DFT results

[r²SCAN] RuSrBa2O6 in I4/m, P_O (6-fold site), 1 in every 24 substituted (remark: not the ground state): DOS within ~0.4 eV of EF = 0.289 states/eV per atom, spin polarization near the Fermi level = 91.35 %, total spin moment per cell = 7 μ_B, maximum spin magnetic moment on a single atom = 1.257 μ_B
[PET-OMAD-S (machine-learned potential)] Zn2Si2As3P in C2: K0 = 76 GPa
[PBEsol] Sr3BiS4 in I4/mmm, neutral H interstitial, 32-atom cell: DOS within ~0.4 eV of EF = 0.143 states/eV per atom
[PET-OMat-S (machine-learned potential)] Rh4YSm3 in Im-3m: Voigt–Reuss–Hill shear modulus = 32.78 GPa, Young's modulus (Voigt–Reuss–Hill average) = 88.60 GPa, maximum zone-centre vibrational frequency of the computational cell = 153.8 1/cm, alloy formation enthalpy from the Pm-3m parent compounds SmRh and YRh = 3.983 meV/atom, Poisson's ratio (Hill) = 0.351, longitudinal wave velocity of the polycrystalline aggregate = 3.914 km/s
[HSE06] Au5Sn in R32, W substituting for Au (next to 9 Au and 3 Sn), 1 in 20: DOS within ~0.4 eV of EF = 0.301 states/eV per atom
[optB88-vdW] FeZr6Sb2 in P-62m: DOS within ~0.4 eV of EF = 0.993 states/eV per atom
[PBEsol] Au8Li3 in C2/m: atomic volume = 16.0 Å3/atom
[HSE06] Cu2CaSrAs2 in P-3m1: atomic volume = 21.3 Å3/atom
[r²SCAN] Ti4SnSiN2 in P-6m2: a-axis length = 3.049 Å, unit cell dimension c = 13.20 Å
[WC] Ag2PtY(100) surface in I4/mmm, 4.0 Å thin film (remark: doubtful: it includes the strain energy of another functional's geometry): surface energy per unit area = 1.58 J/m2
[HSE12s] CoFeSc4Si2Ge2 in Cm: calculated band-gap energy = 0.00 eV
[r²SCAN] B1 indium phosphide, Pt_In, 1 in every 16 substituted: DOS within ~0.4 eV of EF = 0.402 states/eV per atom
[HSE06] Pt4S2Se3Te3 in Pm, neutral Se vacancy (site 1 of 3), 24-atom cell: DOS within ~0.4 eV of EF = 0.215 states/eV per atom
[PBEsol] Al3Nb2(001) surface in C2/m, 14.3 Å thin film: work function Φ = 3.48 eV
[r²SCAN] MnSr2O3F(100) surface in P4/nmm, 7.6 Å thin film (remark: not the ground state): surface energy per unit area = 0.75 J/m2
[PBEsol] CuLaO3 in R-3c, Sn_Cu, 1 in every 8 substituted: DOS within ~0.4 eV of EF = 0.282 states/eV per atom
[PBEsol] Al6AgCa in P4/mmm, Ag_Ca⁰, relative to the pure elements, supercell of 32 atoms: E_f = 2.59 eV
[DSH] KGeF2Cl in P21/m: calculated band-gap energy = 5.74 eV
[r2SCAN+SOC] Sn4AgPt3La2 in P-4m2, V_Pt⁰ (5-fold site), relative to the pure elements, supercell of 30 atoms (remark: doubtful: it includes the strain energy of another functional's geometry): E_f = 2.00 eV
[TASK] MnSb4Se7 in C2/m, S_Se (next to 1 Mn and 3 Sb), 1 in every 21 substituted (remark: not the ground state; doubtful: the cells may differ in a second way, such as a distortion that only some of them made, so their differences needn't come from the stated change): calculated largest energy gap near the Fermi level = 0.990 eV, calculated ε(lowest unoccupied) − ε(highest occupied) = 0.990 eV
[rMS-RPBEl] AlB2-type magnesium diboride(10-11) surface in P6/mmm, 10.6 Å thin film: work function Φ = 3.29 eV
[MS-B86bl] Hf2Ge in I4/mcm, Sc_Hf, 1 in every 16 substituted: DOS within ~0.4 eV of EF = 0.506 states/eV per atom
[LDA] Cu2Ag3(110) surface in I4/mmm, 4.0 Å thin film (remark: doubtful): DOS within ~0.2 eV of EF = 0.278 states/eV per atom
[HSE06] Ba3Ca3AsP5 in R3: atomic volume = 29.4 Å3/atom